Computed values

compound, symmetry, case, theory, remark, result
Ga2O3, "C2/m, #12", "β-gallia structure, lattice parameters b < c < a, monoclinic angle 104°, compressed in the [001] direction with transverse and shear stresses relaxed", r²SCAN, past the first instability in r2SCAN, lateral strain ε_lat parallel to [010] at 24% axial shortening -0.8 %; lateral strain ε_lat parallel to [010] at 24.2% axial shortening -0.9 %; lateral strain ε_lat parallel to [010] at 24.5% axial shortening -0.8 %; lateral strain ε_lat parallel to [010] at 25% axial shortening -0.9 %; lateral strain ε_lat parallel to [010] at 25.5% axial shortening -1.2 %; lateral strain ε_lat parallel to [010] at 26% axial shortening -1.8 %
RuO2, "P42/mnm, #136", "rutile-type structure, uniaxial tension along [001], other stresses relaxed", r²SCAN, -, transverse strain ε_[100] under an applied tensile strain of 1% -0.3 %; transverse strain ε_[100] under an applied tensile strain of 2.5% -0.8 %; transverse strain ε_[100] under an applied tensile strain of 5% -1.5 %; transverse strain ε_[100] under an applied tensile strain of 7.5% -2.1 %; transverse strain ε_[100] under an applied tensile strain of 10% -2.6 %; transverse strain ε_[100] under an applied tensile strain of 12.5% -3.1 %
Mo, "Im-3m, #229", "ordered alloy formed by replacing 1 out of every 16 Mo atoms with Cr, neutral Mo15Cr supercell, space group Pm-3m, uniaxial tension along [100], transverse stresses relaxed", r²SCAN, "run without spin, though a magnetic state lies lower at the highest stress", transverse strain ε_[010] under an applied tensile strain of 12.5% -3.3 %; transverse strain ε_[010] under an applied tensile strain of 13.8% -3.8 %; transverse strain ε_[010] under an applied tensile strain of 15% -4.3 %
Mo3Al, "Pm-3n, #223", "Cr3Si-type, uniaxial tension along [100], other stress components relaxed", r²SCAN, past the first instability in r2SCAN, transverse strain ε_[010] under an applied tensile strain of 20% -3.2 %; transverse strain ε_[010] under an applied tensile strain of 22.5% -3.6 %; transverse strain ε_[010] under an applied tensile strain of 25% -3.9 %; transverse strain ε_[010] under an applied tensile strain of 27.5% -4.1 %; transverse strain ε_[010] under an applied tensile strain of 30% -4.4 %; transverse strain ε_[010] under an applied tensile strain of 32.5% -4.7 %